DFT results

formula & space group & case & theory & result \\
\hline
ZnPb$_{5}$Se$_{6}$ & C2/m, #12 & at the lattice parameters of CdPb$_{5}$Se$_{6}$ & SOGGA11-X & calculated band gap 2.79 eV \\
Pb4GeS3Se2 & I4mm & - & DFT-HSE06 & calculated lowest direct bandgap 1.022 eV \\
MgCd3Te3S & Cm & - & HSEsol & hole effective mass (harmonic mean over directions) 0.314 m_0; modulus of rigidity (Hill average) 15.61 GPa; VRH-averaged elastic modulus E 42.15 GPa; ω$_{max}$(Γ) of the simulation cell 326.2 cm⁻¹; mixing energy relative to MgCd$_{3}$Te$_{4}$ and MgCd$_{3}$S$_{4}$ in the I-42m structure 18.10 meV atom⁻¹; Poisson's ratio ν$_{H}$ in the Hill approximation 0.350 \\
Hf$_{2}$MoPd & P4/mmm, #123 & - & r²SCAN+SOC & atomic volume 18.0 A^3/atom \\